the reaction N(CH3)2* → CH3NCH2* + H* on Ru(0001) by rev-vdW-DF2 → stretched C-H bond length in the TS geometry (bond breaking) 1.50 angstrom, transition-state imaginary-mode wavenumber with immobile slab atoms, sign dropped 859 cm^-1, net QTAIM charge on the adsorbate in the transition state -0.38 e, ZPE correction to Ea,fwd -0.13 eV
gas-phase dissociation WF6(NMe3) → WF5(NMe3) + F by PBE0-D3(BJ)//ωB97X-D3(BJ) (remark: not checked against measurements) → bond strength (BDE, 0 K) 3.72 eV
methyl-functionalized amorphous SiO2 (model of SiOCH) with 2.8 Si-CH3/nm² and 1.4 OH/nm², reaction O-H* + Ru(EtCp)(dmpd) → O-Ru(EtCp)* + Hdmpd (Ru(EtCp)(dmpd) = (2,4-dimethylpentadienyl)(ethylcyclopentadienyl)ruthenium) at a full inhibitor layer of bis(dimethylamino)dimethylsilane (bound by SiMe2(NMe2)2 + H* → SiC4H12N* + C2H7N; 0.7 per nm²), 1.45 nm² supercell by r2SCAN+rVV10 (remark: one patch of a glass that a learned potential made; the slab may have a lower form) → TS bond length of the reacting H–C pair 1.44 angstrom, TS bond length of the reacting Ru–O pair 2.17 angstrom, TS bond length of the reacting O–H pair 1.18 angstrom, rTS(Ru–C), shortest of 5 reacting contacts 2.13 angstrom, rTS(Ru–C), longest of 5 reacting contacts 3.52 angstrom
aqueous [Ce(OH)3(H2O)4]⁺, pentagonal bipyramidal, singlet by B3LYP-D4/C-PCM with no outer waters → length of the O–H bond to the most positive H atom 0.971 angstrom, zero-point energy correction 337.5 kJ/mol, cerium coordination number (CN) 7
gaseous SiCl3(SH)⁻, doublet, anion of: trichloro(sulfanyl)silane by ωB97X-D3(BJ) → stockholder (Hirshfeld) charge on Si 0.12 e, lowest net atomic charge on Cl from Hirshfeld population analysis -0.35 e, most positive chlorine Hirshfeld atomic charge -0.24 e, net charge on the sulfhydryl group from Hirshfeld population analysis -0.20 e, Hirshfeld spin population on the Si atom 0.54, lowest Hirshfeld spin population on a single Cl atom 0.05
hydroxylated rutile SnO2(110) with 4.7 terminal OH and 4.7 bridging OH per nm², with SF6 adsorbed, associative (non-dissociative) adsorption at 0.78 nm⁻² by r2SCAN+rVV10 → adsorption-induced deformation energy of the surface 0.00 eV, adsorbate strain energy (distortion/interaction analysis) 0.00 eV, adsorbate-slab interaction energy, excluding deformation energies -0.31 eV, adsorption energy contribution from nonlocal vdW correlation -0.23 eV
gas-phase dissociative ionization e⁻ + BMe2(OiPr) → BMe(OiPr) + CH3⁺ + 2 e⁻ by B2GP-PLYP-D3(BJ)//ωB97X-D3(BJ) (remark: not checked against measurements) → thermodynamic threshold (T = 0 K) 14.02 eV
C2 adsorbed on CoAl(110) exposing both Al and Co atoms by rev-vdW-DF2 (remark: the program warned about an electronic state) → net Bader charge of the adsorbate -1.75 e, Δφ on adsorption at 0.91 nm² per adsorbate 0.23 eV, highest unscaled harmonic adsorbate frequency ω_max 1585 cm^-1
N3≡Ga• dangling bond near the Al2O3/Al0.25Ga0.75N(0001) interface, 0.9 Å into the Al0.25Ga0.75N from interface 1, the Ga face, (0001), of Al0.25Ga0.75N against Al2O3, total charge 0, reaction: Ga-H + HF → Ga-F + H2 by DFT (r2SCAN) (remark: one path at one site in one model; an end point may not be fully relaxed; the products have a lower arrangement; not checked against measurements) → reverse activation energy 0.84 eV, ΔE = E_final − E_initial -0.59 eV
GaP (gallium phosphide), V_P-V_Ga, charge -1, spin 1/2, about Cs symmetry, nucleus: P with 4 Ga at 2.33 to 2.38 Å, 2.33 Å from the atom with the most spin, mean of 2 alike by r2SCAN on HSE06 geometries (remark: this charge is never the stable one) → site spin magnetisation (Voronoi-cell integration) 0.031 electrons
wurtzite Ga0.75Sc0.25N with Y on 16.7% of the cation sites, stress-free, one quasi-random Ga28Sc12Y8N48 cell by DFT (r2SCAN) (remark: not checked against measurements) → stiffened longitudinal acoustic velocity along c 6.58 km/s
polar orthorhombic (Pca21) HfO2 with Nd on 6.25% of the cation sites and compensating vacancies on 1.56% of the O sites, unstressed, one Hf30Nd2O63 special quasi-random structure, single-domain, long axis labelled 1, positive 3 along the polarization relative to the fluorite parent phase by DFT-PBEsol (remark: not checked against measurements) → stress-form piezoelectric constant (e33) -1.42 C/m2, stress-form piezoelectric constant (e31) -1.48 C/m2, stress-form piezoelectric constant (e32) -1.45 C/m2, stress-form piezoelectric constant (e15) -0.24 C/m2, stress-form piezoelectric constant (e24) 0.64 C/m2
β-Si3N4, C_Si-Al_Si, Cs geometry, charge q = -1 by DFT (r2SCAN) → length of the shortest C–N bond at the defect center 1.449 angstrom, net μ_spin 0 μB
gaseous Mg(OEt)2⁻, doublet, anion of: diethoxomagnesium by ωB97X-D3(BJ) → Mg(center)–O(ligand) distance 1.876 angstrom, bond angle ∠(O–Mg–O) 119 °
clean (001) surface of C54-type TiSi2, MoO2Cl2 adsorbed on a full inhibitor layer of butanethiol (bound by BuSH → C4H9S* + H*; 5.1 per nm²), less one molecule per cell,, 1.57 nm² supercell by transition-state theory on optB88-vdW//r2SCAN+rVV10 (remark: not checked against measurements; the slab has a lower form; with estimated vibrations) → kB T² d ln k_des/dT for molecular desorption at 400 °C 1.85 eV, base-10 logarithm of the rate constant for desorption of the intact molecule in s⁻¹ at 250 °C 0.1, base-10 logarithm of the rate constant for desorption of the intact molecule in s⁻¹ at 400 °C 4.1, base-10 logarithm of the rate constant for desorption of the intact molecule in s⁻¹ at 550 °C 6.6
4L-WS2 (AbA CaC AbA BcB), atomic planes listed from the bottom, A/B/C for anions and a/b/c for cations by rev-vdW-DF2 (remark: not checked against measurements) → van der Waals gap between the facing atomic planes of layers 1 and 2 from the bottom 3.052 angstrom, van der Waals gap between the facing atomic planes of layers 2 and 3 from the bottom 3.050 angstrom, van der Waals gap between the facing atomic planes of layers 3 and 4 from the bottom 3.051 angstrom
ligand dissociation step *Al(N(CH3)2)3 → *Al(N(CH3)2)2 + *N(CH3)2 over the Al–Rh-terminated RhAl (110) facet by rev-vdW-DF2 (remark: this method missed its lab check) → activation energy (Ea) relative to the adsorbed reactant state 0.59 eV, saddle-point energy with respect to the gaseous reactant -2.10 eV
perovskite phase of BaZrO3, (001) film at +2% biaxial strain, space group Fmmm by r2SCAN+rVV10 (remark: not checked against measurements) → calculated bandgap 3.6 eV
In-Ga-Zn oxide (amorphous, 3:1:2 metal atomic ratio), Zn atom (bonded to 4 O; 3.12 Å from the defect) at interstitial H (charge -1; as H on metal; nearest metals Zn at 1.8 Å, In at 1.9 Å, In at 2.8 Å, Zn at 3.1 Å and Ga at 3.3 Å) by DFT (r2SCAN) (remark: such values missed their lab check; a learned potential made the glass; usually not the lowest form at this charge) → nuclear quadrupole coupling constant C_Q of ⁶⁷Zn -15.5 MHz, asymmetry parameter of the nuclear quadrupole interaction 0.64
NiSi2 (nickel silicide) (Fm-3m, No. 225), fluorine displaced off-center from the silicon lattice site by PBEsol + defect scattering theory (remark: not checked against measurements; the real crystal may never be dilute in its defects) → residual resistivity increase per at.% of defects, dilute limit 31.4 μΩ cm per at.%
amorphous In-Zn oxide (In:Zn = 1:5), O atom (neighbours Zn at 1.97 Å (which has 4 O), Zn at 1.98 Å (4 O), Zn at 2.00 Å (3 O), In at 2.14 Å (5 O); 3.66 Å from the defect) at an O vacancy (charge 0; the missing O was bonded to 1 In and 3 Zn; nearest metals Zn at 1.6 Å, Zn at 1.7 Å, In at 2.2 Å, Zn at 2.6 Å and Zn at 3.1 Å) by r2SCAN ΔSCF (remark: not checked against measurements; a learned potential made the glass) → O 1s BE shift vs. mean O BE of the defect-free film 0.50 eV
N dopant on the O site at the 180° (110) domain wall in orthorhombic Pca2_1 Hf0.5Zr0.5O2, with the tetragonal pattern reversed and the polar layers in register, cations ordered in planes that alternate along c, charge -1, defect at (0.25, 0.75, 0.25) of the non-polar parent's cell, 3-fold O site, one defect per 74 Å² of wall by LDA on r2SCAN+rVV10 geometries (remark: not checked against measurements; uncorrected for its images' field, which can attract the wall) → defect–domain-wall binding energy (positive = attractive) -0.005 eV, unsigned energy difference of the defect between the two domains 0.000 eV
reaction of adsorbed Ti(CH3CH(CH2)CH3)I3 with adsorbed H to give adsorbed TiI3 and CH3CH(CH3)CH3 on Al-terminated Al3Ti(110) by harmonic transition-state theory on optB88-vdW//rev-vdW-DF2 (remark: the same calculation in rev-vdW-DF2 missed its lab check on barriers; the path may rise further; only an estimate, as no saddle converged) → log10 of the forward rate coefficient in s⁻¹ per surface site at 200 °C, for unit coverages of the reactants 5.5, log10 of the forward rate coefficient in s⁻¹ per surface site at 300 °C, for unit coverages of the reactants 6.9, log10 of the forward rate coefficient in s⁻¹ per surface site at 400 °C, for unit coverages of the reactants 7.9, log10 of the reverse rate constant in s⁻¹ at 300 °C, per site at unit coverages 0.1
germanium–lanthanum neutral-atom pair in isolation, pair energy minus the sum of the isolated-atom energies, lowest state found by scalar-relativistic Hartree-Fock (remark: not checked against measurements) → two-body interaction energy at 0.7 Å separation 854.6 eV, two-body interaction energy at 0.8 Å separation 517.1 eV, two-body interaction energy at 0.9 Å separation 320.5 eV, two-body interaction energy at 1 Å separation 207.9 eV, two-body interaction energy at 1.1 Å separation 139.9 eV, two-body interaction energy at 1.2 Å separation 95.75 eV
amorphous form of InGaZnO4, O atom (bonded to 1 In and 2 Ga; 2.50 Å from the defect) at interstitial H (charge +1; as a hydroxyl; nearest metals Zn at 2.2 Å, In at 2.5 Å, In at 2.6 Å, Ga at 2.6 Å and In at 2.7 Å) by DFT (r2SCAN) (remark: not checked against measurements; a learned potential made the glass; without the cell's charged background, about 0.2 eV higher per unit of positive charge; with the core hole its sign may differ) → O 1s binding energy shift in the initial-state approximation, relative to the O mean in the pristine film 0.12 eV, initial-state O 1s core-level shift (CLS) from the same atom's binding energy in the pristine structure 0.20 eV
SiCl4 on Si(100)-(2×1) where every dimer carries one OH on one atom and one H on the other, the OH always on the same side of the row, associative (non-dissociative) adsorption at 0.85 nm⁻² by HSE06-D3//r2SCAN+rVV10 (remark: not checked against measurements) → binding energy to the surface (negative if bound) -0.46 eV
potassium–rubidium neutral-atom pair in isolation, most stable electronic state found by scalar-relativistic r2SCAN → energy of the next electron configuration found above the lowest at 3.5 Å separation 0.62 eV
vapor-phase ligand metathesis of TaCl5 with SiH2Cl2 giving TaHCl4 and SiHCl3 by ωB97M-V//ωB97X-D3(BJ) → Eckart tunneling correction factor for the highest transition state at 100 °C 1, Eckart tunneling correction factor for the highest transition state at 200 °C 1, Eckart tunneling correction factor for the highest transition state at 300 °C 1, Eckart tunneling correction factor for the highest transition state at 400 °C 1
gas-phase dissociative electron attachment e⁻ + AlHEt → AlH⁻ + C2H5 by CCSD(T)//ωB97X-D3(BJ) (remark: not checked against measurements) → thermodynamic threshold (T = 0 K) 1.48 eV
CH3O on γ-phase TiAl(110) with Al termination, surface cell area 1.37 nm² by rev-vdW-DF2 (remark: the surface itself rearranges; may be far too high, as forms that rebuild the surface were set aside) → eΦ at an adsorbate coverage of 12.4 per nm² 2.15 eV, q_Bader per adsorbate (average, 12.4 nm⁻²) -0.90 e
an O vacancy with 2 N in place of 2 O beside it near the interface of amorphous Al2O3 on bixbyite In2O3(001), 0.1 Å into the amorphous Al2O3 from interface 1 by hybrid DFT (HSE06) (remark: one site in one model) → total spin moment in charge state +2 0.00 μB
an isolated pair of neutral Co and Y atoms, lowest electronic state found, head-on collision, by centre-of-mass energy by scalar-relativistic LDA (remark: not checked against measurements) → r_min at 1000 eV 0.590 angstrom, r_min at 3000 eV 0.4105 angstrom